DFT results

| compound | symmetry | theory | result |
|---|---|---|---|
| MgPu2O8 | C2/m | r²SCAN | sizes of spin moments (with spin-orbit coupling, Pu) 0.88 μB |
| HfZrCo2 | Fm-3m, no. 225 | r²SCAN | sizes of spin moments (with spin-orbit coupling, Hf) 0.20 μB; sizes of spin moments (with spin-orbit coupling, Zr) 0.20 μB; sizes of spin moments (with spin-orbit coupling, Co) 1.46 μB; net spin moment (with spin-orbit coupling) 1.96 μB per formula unit |
| Ba3IrO7 | P4/mbm, no. 127 | r²SCAN | sizes of spin moments (with spin-orbit coupling, Ir) 0.40 μB; net spin moment (with spin-orbit coupling) 0.93 μB per formula unit |
| Th2Cr2C3 | C2/m, no. 12 | r²SCAN | sizes of spin moments (with spin-orbit coupling, Cr) 1.31 μB |
| AuCrGeS3 | Cmcm | r²SCAN | sizes of spin moments (with spin-orbit coupling, Cr) 2.73 μB |
| Hf2Co2Ir2ZnAl | P-4m2 | r²SCAN | sizes of spin moments (with spin-orbit coupling, Co) 1.29 μB |
| RaZnCm2S5 | I4/mcm, no. 140 | r²SCAN | sizes of spin moments (with spin-orbit coupling, Cm) 6.52 μB |
| Tl3Sc2US6 | C2/m, no. 12 | r²SCAN | sizes of spin moments (with spin-orbit coupling, U) 2.23 μB |
| TlInPuCl6 | Pc | r²SCAN+U | sizes of spin moments (with spin-orbit coupling, Pu) 3.69 μB; net spin moment (with spin-orbit coupling) 3.84 μB per formula unit |
| Cs2VIBr5 | I4mm, no. 107 | r²SCAN+U+rVV10 | sizes of spin moments (with spin-orbit coupling, V) 1.12 μB; net spin moment (with spin-orbit coupling) 1.02 μB per formula unit |
| C8H16Au2N8Ni | C2/m | r²SCAN+rVV10 | sizes of spin moments (with spin-orbit coupling, Ni) 1.61 μB; net spin moment (with spin-orbit coupling) 2.00 μB per formula unit |
| Fr3Ag2F9 | P-3m1 | r²SCAN | sizes of spin moments (with spin-orbit coupling, Ag) 0.75 μB |